Q: What does rev-vdW-DF2 give for the reaction SiH* → H* + Si* on Si-terminated hexagonal MoSi2(10-11)?
A: The Si-H bond length in the transition state (breaking bond) is 1.64 Å, the transition-state imaginary-mode wavenumber with immobile slab atoms, sign dropped is 442 cm-1, the net Bader charge of the adsorbate at the transition state is -0.18 e and the zero-point energy correction to the forward activation energy is -0.06 eV.

Q: What does rev-vdW-DF2 give for the TiSi₂(111) surface reaction SiH₂Cl₂* → SiHCl₂* + H* (C54 structure, Si-terminated slab, 8.8 at./nm² of preadsorbed Br) (1.36 nm² cell) (remark: the layer has a lower arrangement that the search missed; the surface itself rearranges; counts from the reactant's rearranged layer; the top may be too high, as its layer is in a higher form than the reactant's; the search may have missed a lower arrangement of the layer; may include a further rebuilding of the surface; the layer is metastable)?
A: The Si-H bond length in the transition state (breaking bond) is 1.90 Å, the transition-state imaginary-mode wavenumber with immobile slab atoms, sign dropped is 755 cm-1, the net Bader charge of the adsorbate at the transition state is -0.31 e and the zero-point energy correction to the forward activation energy is -0.09 eV.

Task: estimate the rev-vdW-DF2 result for SiH₂F* → SiHF* + H* on Mo(111).
Answer: Si-H bond length in the transition state (breaking bond) 1.83 Å, transition-state imaginary-mode wavenumber with immobile slab atoms, sign dropped 554 cm-1, net Bader charge of the adsorbate at the transition state -0.87 e and zero-point energy correction to the forward activation energy -0.06 eV